- monoclinic La₉C₅₆ (C2/m): PBEsol ΔE_f -0.11 eV per atom
- Hf5C3N2 (R-3m): r²SCAN ΔE_f -1.50 eV per atom
- monoclinic Ni₇Ga₁₆TeS₃₂ (C2/m): r2SCAN+rVV10 ΔE_f -0.68 eV per atom
- rhombohedral Nb₆Sb₃Te₁₁ (R3m): r2SCAN+rVV10 ΔE_f -0.48 eV per atom
- trigonal CsLa₂SbTe₂ (P3̄m1): r2SCAN+rVV10 ΔE_f -1.67 eV per atom
- Ni3CoO4 (R-3m): r2SCAN+U ΔE_f -1.23 eV per atom
- tetragonal CuAl₃P₂Se₂ (P4̄m2): r²SCAN ΔE_f -0.74 eV per atom
- tetragonal Cs₂Ba₄Sc₂₂Ge₆N₁₇ (I4/mmm): r²SCAN ΔE_f -1.61 eV per atom
- orthorhombic AuCO₃ (Cmcm): r²SCAN ΔE_f -0.74 eV per atom
- Ta3NbMn4Co8Sb8 (C2): r²SCAN ΔE_f -0.27 eV per atom
- orthorhombic Li₃Fe₆Ge₄ (Immm): r²SCAN ΔE_f -0.02 eV per atom
- cubic NbPtAl (F4̄3m): r²SCAN ΔE_f -0.80 eV per atom